Simulation summary

## scheelite erbium orthovanadate
r2SCAN+rVV10 results
formation energy: -3.36 eV per atom

## molybdenum zinc boride Mo₂₀ZnB₁₁ in P422, tetragonal, no spin
r2SCAN results
formation energy: -0.33 eV per atom

## strontium ruthenium oxide Sr₃Ru₂O₉ in P-1, triclinic
r2SCAN results
formation energy: -2.01 eV per atom

## niobium gallium germanide NbGaGe in Fdd2, orthorhombic
r2SCAN+rVV10 results
formation energy: -0.37 eV per atom

## Zr2TcAl in Fm-3m
r2SCAN results
formation energy: -0.42 eV per atom

## copper scandium sulfide CuScS₂ in P3m1, trigonal
PBEsol results
formation energy: -1.35 eV per atom

## lithium rhodium carbide Li₂Rh₂C in P4/mmm, tetragonal
r2SCAN results
formation energy: -0.18 eV per atom

## Al₂Si₂O₇ in C2/c, monoclinic
r2SCAN results
formation energy: -3.15 eV per atom
experiment: Al2Si2O7 (metakaolinite): formation enthalpy = -792.7 kcal/mol, or -3.125 eV/atom (298 K)